DFT results

crystal & space group & case & lab value & method & remark & result \\
\hline
MgNiIr$_5$CdB$_2$ & P2/m & - & - & HSE & - & density 15.13 g/cm3; energy relative to competing phases 58 meV/atom \\
CsPbSi2O4Cl & P-3m1 & - & - & r²SCAN & - & ΔE$_f$ -2.38 eV atom⁻¹ \\
Mg$_2$As$_2$O$_7$ & P2$_1$/c & - & Mg2As2O7 (thortveitite type, C2/m): density = 3.982 g/cm³ (directly measured density) & r²SCAN & - & density 3.96 g/cm3; E$_{coh}$ per atom 4.69 eV atom⁻¹ \\
rhombohedral Sb$_2$Te$_3$ & R$\bar{3}$m & orbitals: Sb Te & - & r2SCAN+D4 & - & calculated ΔE (lowest direct gap − fundamental gap, free-standing 1L) 0.03 eV; monolayer ionization potential 5.09 eV; vacuum level difference across the freestanding monolayer 0.00 eV; calculated bandgap difference ΔE$_g$ (isolated layer minus bulk crystal) 0.56 eV; total magnetic moment per area of an isolated single layer 0 μB per nm² \\
B2 HfRu & Pm-3m & - & - & r²SCAN & - & G 109 GPa; tensile modulus 278 GPa \\
Mn(SeO$_3$)(SeO$_4$) & P$\bar{3}$ & start: r²SCAN & - & DFT (r2SCAN) & - & r²SCAN bandgap before the G₀W₀ correction 1.78 eV \\
Mg$_2$Al$_6$B$_2$C$_5$(11$\bar{2}$0) slab & R$\bar{3}$c & - & - & r²SCAN & - & specific surface energy 1.32 J/m2 \\
Ag$_6$Re$_2$O$_8$TeSe & P2$_1$ & - & - & HSE & - & calculated direct band gap 2.11 eV; calculated E$_{gap}$ with SO coupling 1.92 eV \\
LiGdAg3Ir3(SO4)8 & C2 & - & - & r²SCAN & the magnetic order is undecided & max. atomic moment 6.83 μ_B; volume magnetization μ$_{0M}$ 0.13 T; energy advantage of parallel spin alignment over the best alternative arrangement 0.0 meV per magnetic atom \\
Rb$_{17}$Na$_6$InAl$_8$F$_{48}$ & Fm$\bar{3}$m & - & - & r²SCAN & - & ΔE$_f$ -3.40 eV atom⁻¹ \\
Rb$_5$Ba$_3$WSb$_3$O$_{16}$ & P1 & - & - & r²SCAN & - & mean atomic volume 19.7 A^3/atom \\
La$_7$PdTa$_7$MoO$_{32}$ & P1 & - & - & r²SCAN & - & mean atomic volume 13.6 A^3/atom \\